Zr2HfCN2 in P-3m1, (10-10) facet, 8.4 Å thick film by DFT-PBE => density of states N(E) averaged over approximately EF ± 0.2 eV 0.343 states/eV per atom
Ta2O5 in Cmmm, Ta-site Mo (Mo_Ta), 1 out of 8 by DFT-PBE => computed largest spacing between adjacent energy levels near the Fermi level 1.406 eV, computed HOMO-LUMO energy gap ΔEHL 0.467 eV; vs measured: Ta2O5 (phase not stated): band gap 4.0 eV (n-type)
TiWO4 in Pmma by PET-MAD-S 1.6 (machine-learned potential) (remark: without LO-TO splitting) => highest Γ-point phonon frequency 716 1/cm
ZrSiO4 in I41/amd, (110) surface, 7.0 Å film by PET-OMAD-S (machine-learned potential) => surface energy per unit area 1.3 J/m^2
HfGeO4 in Cmmm by DFT-PBE => formation energy -2.4 eV atom⁻¹
MoTaS2Te2 in P-6m2, neutral Te vacancy (V_Te), 24-atom supercell, elemental reference states by rev-vdW-DF2 => energy of formation 0.8 eV
ordered Nb0.5Ta0.5TiSi2 in Pmmm by DFT-r2SCAN => density of states N(E) averaged over approximately EF ± 0.4 eV 0.453 states/eV per atom
Cd6S5Se in P1 by BLYP+D3 => average volume per atom 26 Å³/atom
AlIn2P2As in P3m1, (11-20) facet, 6.2 Å thick film by PBE0@PBE => ionization potential (IP) 6.1 eV
ordered Ge0.5Si0.5O2 in C2221, neutral Si vacancy (V_Si), 24-atom supercell by DFT-PBEsol => cell spin magnetic moment 4 μ_B, highest spin moment of any atom 0.601 μ_B
CSi3 in C2/m by DFT-PBE => computed energy gap 0.0 eV
AlNi in P4/mmm, Ni-site Fe (Fe_Ni), biaxial ε∥ = -1% on (001), 12.5% Fe by DFT-PBE => lattice parameter a 2.864 angstrom, lattice parameter c 2.923 angstrom, average nearest-neighbor distance at the 8-coordinate dopant site 2.488 angstrom, relative variation of the volume per atom -0.535 %
AuLi2F5 in Cmcm by DFT-PBE => calculated density 4.061 g/cm3, average distance from each atom to its closest neighbor 1.879 angstrom, lattice parameter a 4.849 angstrom, unit cell dimension b 10.56 angstrom, lattice parameter c 9.770 angstrom, mean Au–neighbor distance (4 nearest neighbors) 1.969 angstrom
SnZnO3 in C2/m, (001) facet, 12.0 Å thick film by rigid-ion Morse (force field) => surface energy per unit area 1.1 J/m^2
GeSe, Al substituting for Ge in a sheet, 25% Al by DFT-PBEsol (remark: doubtful) => cell spin magnetic moment 0.250 μ_B, highest spin moment of any atom 0.057 μ_B
CdO in F-43m, (110) surface, 5.4 Å film by DFT-PBEsol => EA 4.8 eV